With vdW-DF-cx, we obtain for the (110) surface of Ni3AuZn2 (P4/mmm) (5.9 Å film) a D(E) averaged from about 0.2 eV below to about 0.2 eV above EF of 0.641 states/eV per atom. With r2SCAN+D4, we obtain for a (001)-oriented cubic AgAl surface (#227) (4.0 Å film) (remark: doubtful: the k-mesh, or the interpolation on it, may be too coarse) a D(E) averaged from about 0.2 eV below to about 0.2 eV above EF of 0.420 states/eV per atom. With r2SCAN+rVV10, we obtain for the (001) surface of Mg5Pd6Sn (P2/m) (13.2 Å film) a D(E) averaged from about 0.2 eV below to about 0.2 eV above EF of 0.381 states/eV per atom. Calculations on a (010)-oriented orthorhombic CaTi2N3 surface (#71) (6.2 Å film) with PBEsol yield a D(E) averaged from about 0.2 eV below to about 0.2 eV above EF of 0.303 states/eV per atom.